DFT results

| crystal | symmetry | case | functional | remark | result |
|---|---|---|---|---|---|
| wurtzite cadmium monosulfide | P63mc | Co interstitial | hybrid DFT (HSE06) | a lower state may be missing; a further charge may be stable; this method missed its lab check | maximum stable charge state 2 e; minimum stable charge q_min 0.00 e |
| otherwise hydrogen-covered germanium (110) face | - | band of the Ge-H stretch of GeH bonded to three Ge (2 modes per cell) at the reacting site before the step GeH3* → GeH* + H2(g) (at two bonded surface atoms (Ge-GeH3 and Ge-H)), 1.4 nm² cell | r2SCAN+rVV10 | - | ν̃_harm of the band's lowest-wavenumber component 2040 cm^-1; highest harmonic frequency in the band 2044 cm^-1 |
| reaction in which H2O2 in water oxidizes the germanium–silicon bond of the SiGe model cluster Ge(SiH3)(OH)2-SiH3 | - | 6 further explicit waters, etchant at 1 mol/L, an alternative to the lowest path found, multistep oxidation | PBE0-D3(BJ)/SMD//B3LYP-D4 | this method missed its lab check; ωB97M-V's barriers for Ge and SiGe are far above those from measured etch rates | Gibbs free energy barrier at 25 °C (largest rise from the reactants or any preceding minimum) 87.8 kJ/mol |
| copper (110) surface, bare before adsorption, with 8.4 × 10¹⁴ Cl atoms/cm² adsorbed | - | removal of one surface atom as Cu(g), 0.72 nm² cell | rev-vdW-DF2//r2SCAN+rVV10 | not checked against measurements; an upper bound | ΔE_removal at the most favorable site found, with any ligands drawn from the surface 3.69 eV |
| m-hafnium(IV) oxide | - | Ta substituting for Hf, charge -1, spin 1, about C1 symmetry, nucleus: O with 3 Hf at 2.12 to 2.21 Å and 1 Ta at 2.24 Å, 2.24 Å from the atom with the most spin | r2SCAN on HSE06 geometries | - | ¹⁷O nuclear quadrupole coupling e²Qq/h -1.21 MHz; spin density integrated over the atom's Voronoi cell 0.052 electrons |
| the gas-phase reaction Si(nPr)(OMe)3 + H2O → Si(nPr)(OH)(OMe)2 + MeOH | - | - | ωB97M(2)//PBE0-D3(BJ) | not checked against measurements | reaction enthalpy ΔH_r at T = 298 K 1.8 kJ/mol |
| polar orthorhombic HfO2 (No. 29) with Sr on 6.25% of cation sites, filling adjacent cation planes perpendicular to the b axis one after another, and compensating vacancies on 3.12% of O sites | - | stress-free, Hf30Sr2O62 cell, lowest unconstrained path found for polarization reversal in 32 formula units | r2SCAN+rVV10 | not checked against measurements; may be too low | energy barrier for polarization reversal 48.0 meV per formula unit |
| adlayer of EtCp on Co(0001) | - | 1.33 nm² cell | r2SCAN+rVV10//rev-vdW-DF2 | not checked against measurements; at best metastable in rev-vdW-DF2; a forced packing, past saturation; its magnetic state may differ from rev-vdW-DF2's | ΔE_f per adsorbate at 4.5 nm^-2 vs. CH4(g) and H2(g), mean 7.57 eV |
| bare (0001)-oriented ruthenium surface | - | surface Ru atom (bonded to 9 Ru, and to O of the adsorbate; level with the adsorbate-free surface's top heavy atom; one of 3 alike) beside the adsorbed product of the step Cu(acac)2 → Cu(acac)* + acac*, coverage 0.99 per nm² | r2SCAN+rVV10 | the product may have lower forms | smallest bond length d(Ru–Ru) 2.58 angstrom; max. Ru-Ru bond distance 2.77 angstrom; ruthenium–oxygen bond distance to the adsorbate 2.10 angstrom |
| a-InZnO (In:Zn = 1:3) | - | O atom (bonded to 1 In and 3 Zn; 2.70 Å from the defect) at interstitial H (charge -1; as a hydroxyl; nearest metals In at 2.3 Å, Zn at 2.4 Å, Zn at 2.6 Å, In at 2.7 Å and Zn at 2.7 Å) | DFT (r2SCAN) | not checked against measurements; a learned potential made the glass; it may ionize in a larger cell; metals trap two of the electrons, and in HSE06 such forms are almost never as stable as charge +1; without the cell's charged background, about 0.2 eV higher per unit of positive charge; with the core hole its sign may differ | initial-state O 1s core-level shift (CLS) from the mean O binding energy in the defect-free film 0.21 eV; change in the atom's initial-state O 1s binding energy on introducing the defect 0.07 eV |
| rutile TiO2 with 1 Y for Ti and 1 interstitial H in 8 formula units | - | lowest arrangement found, stress-free, space group P1, the ideal rutile cell's axes a ≤ b, single domain at 0 K and fixed strain | DFT-LDA | the same calculation in r2SCAN+rVV10 missed its lab check; undoped rutile TiO2 comes out much too soft | smallest eigenvalue of the static dielectric tensor 33.3; principal static dielectric constant ε_2 (ε_1 ≤ ε_2 ≤ ε_3) 73.3; static dielectric constant ε_s (largest principal component) 95.2 |
| the Si adatom on Si-terminated CsCl-type RuSi(210) | - | ideal cut, lowest-energy termination | DFT (r2SCAN) | this method missed its lab check on pure metals' adatoms; this ideal face wouldn't be stable in equilibrium | migration energy barrier in the [001] direction 0.71 eV; E_m⊥, migration barrier perpendicular to the [001] direction 1.30 eV |
| diamond cubic elemental silicon | Fd-3m | Au interstitial, charge 0, spin 1/2, about Td symmetry, nucleus: Si with 4 Si at 2.36 Å, 7.08 Å from the atom with the most spin, mean of 4 alike | DD-PBE0 on HSE06 geometries | this charge is never the stable one; probably depends on the cell's size; rough, as it's sensitive to the k-mesh; the isotropic part lacks core polarization | ²⁹Si isotropic hyperfine coupling constant -4.89 MHz; b(²⁹Si) (A∥ = a + 2b) -0.02 MHz |
| TiN(111) covered by 2/3 ML O + 1/3 ML OH, both on the N sites that continue the bulk lattice | - | O atom (in HO2; bonded to H and O, and to Ti of the surface) of reacted O2 (turned into HO2 (with H from the slab, on Ti)), coverage 1.08 per nm² | RPBE ΔSCF on r2SCAN+rVV10 geometries | not checked against measurements; an idealized termination; other products may be lower | O 1s binding energy shift relative to O bonded to 2 H in gas-phase H2O, with the work function of the adsorbate-free surface added -3.36 eV |
| gaseous SnCl2Br2⁻ | - | doublet, anion of: dibromodichlorotin | ωB97X-D3(BJ) | - | ZPVE 0.086 eV; lowest harmonic wavenumber ν̃_min 37 cm^-1; highest normal-mode frequency (harmonic) 328 cm^-1 |
| amorphous Si3N4, surface groups: 4.3 NH2/nm² + 4.3 NH/nm² | - | reaction [C4H7O2]* + Ru(tmm)(CO)3 → [C4H7O2]Ru(tmm)(CO)2* + CO (Ru(tmm)(CO)3 = tricarbonyl(trimethylenemethane)ruthenium) at a full inhibitor layer of butanoic acid (bound by nPrCOOH + NH2* → C4H7O2* + NH3; 4.3 per nm²), 1.16 nm² cell, gas at 10 Pa | transition-state theory on ωB97M-V//r2SCAN+rVV10 | not checked against measurements; its edge-sharing tetrahedra may be unusually reactive; one patch of a glass that a learned potential made; the slab has a lower form; with estimated vibrations | log10(r_net / s⁻¹) per site at 150 °C, competing reactions neglected -18.0; log10(r_net / s⁻¹) per site at 250 °C, competing reactions neglected -14.6; log10(r_net / s⁻¹) per site at 350 °C, competing reactions neglected -12.3 |
| first intermediate in the aqueous cleavage of the Si-Si bond of Si(SiH3)(OH)F-SiH3 (a cluster model of silicon) by HF2⁻ | - | 3 further explicit waters, etchant at 1 mol/L, associative path; at this point: adduct | ωB97M-V/SMD//B3LYP-D4 | - | Wiberg bond index of the Si–Si bond to the leaving group 0.91; IAO charge on the central Si atom 1.17 e; IAO-derived partial atomic charge on the Si being displaced 0.30 e |
| reaction Rh(acac)(CO)2* + H* → Rh(CO)2* + Hacac* on Al/Rh-terminated RhAl(110) | - | Hacac: acetylacetone (enol), acac: acetylacetonate | RPBE//rev-vdW-DF2 | this method puts whole depositions too far uphill | ΔE of reaction with adsorbates at infinite separation -0.18 eV |
| glassy InGaZnO4 | - | O atom (bonded to 1 In and 3 Zn; 3.91 Å from the defect) at interstitial H (charge -1; as a hydroxyl; nearest metals Zn at 2.2 Å, Zn at 2.3 Å, Ga at 2.4 Å, In at 2.7 Å and In at 3.0 Å) | DFT (r2SCAN) | such values missed their lab check; a learned potential made the glass; it may ionize in a larger cell; metals trap two of the electrons, and in HSE06 such forms are almost never as stable as charge +1; includes a lasting rearrangement of the glass | ¹⁷O NMR quadrupolar coupling parameter C_Q -3.73 MHz; asymmetry η_Q of the quadrupole coupling tensor 0.38 |
| ZrO2:Mn (Pca2₁, 3.12% cation-site substitution, 1.56% of O sites vacant for charge balance) | - | stress-free, one quasi-random Zr31MnO63 cell | DFT-LDA | not checked against measurements | Hill bulk modulus, B_H 217 GPa; Hill-averaged shear modulus 102 GPa |
| single K atom on freestanding 1H-MoTe2 monolayer with one Te vacancy in the top Te layer | - | where it lands from below | r2SCAN+rVV10 | this method missed its lab check | atom height above the monolayer mid-plane -4.49 angstrom |
| F2 adsorbed on bare α-Al2O3(0001) | - | coverage 0.73 per nm², reacted: split into 2 × F (on Al), 1 F-F bond opened | RPBE-D3//r2SCAN+rVV10 | not checked against measurements; the gap nearly closes, so it's sensitive to the cell and method | reactive adsorption energy from the gas (negative if exothermic) -5.10 eV |
| gaseous Mo(NtBu)(NMe2) | - | name: (tert-butylimido)(dimethylamido)molybdenum | ωB97M-V//ωB97X-D3(BJ) | not checked against measurements; a ground state's spin is unsure | first adiabatic ionization energy 6.30 eV |
| amorphous multicomponent oxide with In, Ga and Zn cations in a mole ratio of 2:1:2 | - | In atom (neighbours O at 2.05, 2.13, 2.20 and 2.23 Å; nearest metal Zn at 2.82 Å; 2.13 Å from the defect) with the most spin in its sphere at an O vacancy holding one H (charge 0; as H on metal; the missing O was bonded to 2 In and 1 Zn; nearest metals Zn at 1.8 Å, In at 2.1 Å, In at 2.4 Å, Zn at 2.9 Å and Ga at 3.6 Å) | LAK on r2SCAN geometries | not checked against measurements; a learned potential made the glass; the isotropic part lacks core polarization; this form is never the stable one in HSE06 | ¹¹⁵In isotropic hyperfine coupling constant 2978 MHz; ¹¹⁵In HFCC (smallest-magnitude principal component) 2879 MHz; ¹¹⁵In HFCC (intermediate-magnitude principal component) 2887 MHz; ¹¹⁵In hyperfine interaction along the principal axis of strongest coupling 3168 MHz |